Simulation summary

GGA-PBE run on A15 Cr3Si finished: density of states within about 0.2 eV of the Fermi level = 0.712 states/eV per atom
SevenNet-l3i5 (machine-learned potential) run on monoclinic Al2Ga3InN6 (Pm) finished: shear modulus (Hill average) = 84.71 GPa, Young's modulus (Hill average) = 216.6 GPa, Poisson's ratio (Hill average) = 0.279, Vickers hardness (empirical estimate) = 12.79 GPa, longitudinal speed of sound in a polycrystal = 7.208 km/s, transverse speed of sound in a polycrystal = 3.993 km/s